{"compound": "alpha-germanium", "system": "Cd_Ge defect, at the measured lattice, charge -1, spin 1/2, about Cs symmetry, nucleus: Ge with 4 Ge at 2.44 to 2.45 Å, 3.92 Å from the atom with the most spin", "method": "HSE06", "remark": "probably depends on the cell's size; sensitive to the k-mesh; the isotropic part lacks core polarization", "isotropic ⁷³Ge hyperfine coupling a [MHz]": -3.83, "axial ⁷³Ge hyperfine coupling b (A∥ = a + 2b) [MHz]": -1.70}